Simulation summary

| crystal | space group | method | remark | formation energy [eV/atom] |
|---|---|---|---|---|
| monoclinic Mg10TlGa | C2 | r2SCAN meta-GGA | - | -0.02 |
| orthorhombic BiIn3Se2Te4 | Imm2 | SCAN | doubtful: it includes the strain energy of another functional's geometry | -0.15 |
| monoclinic ordered Na0.5Li0.5ScO2 | C2/m | SevenNet-0 (machine-learned potential) | - | -2.92 |
| Al3AgSn | Cm | GGA-PBE | - | 0.11 |
| cubic ordered Hf0.75Ti0.25N | Pm-3m | SevenNet-l3i5 (machine-learned potential) | - | -1.77 |
| monoclinic ordered CuGa0.5Al0.5O2 | P2/m | GGA-PBEsol | doubtful: it includes the strain energy of another functional's geometry | -1.74 |
| Li2FeSe3 | C2/m | GGA-PBEsol | - | -0.68 |
| RuNiCuAl3 | P3m1 | MACE-MPA-0 (machine-learned potential) | - | -0.54 |
| Ga2PSb | R3m | PET-MAD-S 1.6 (machine-learned potential) | - | -0.29 |
| tetragonal Sr2AlBiO6 | P4/mmm | GGA-PBEsol | - | -2.28 |
| PbSnO2 | I-4m2 | PBE+D3(BJ) | - | -1.25 |
| WSTe | P-6m2 | optB88-vdW | - | -0.44 |